First-principles data

[DFT-r2SCAN] CrAlB [Cmcm, no. 63]: Cr-site Vzz = -0.96 ×10²¹ V/m², EFG asymmetry parameter η at the Cr site = 0.18, magnitude of the Cr quadrupole coupling constant = 3.48 MHz, highest Cr NQR frequency = 1.75 MHz, Al-site Vzz = -0.80 ×10²¹ V/m², EFG asymmetry parameter η at the Al site = 0.53